DFT results

Task: estimate the DFT-PBEsol result for ordered AgBS1.5Se0.5 [P1] (P1 ordering, 42% unlike pairs).
Answer: energy relative to the C2 ordering with 46% unlike pairs 2.045 meV atom⁻¹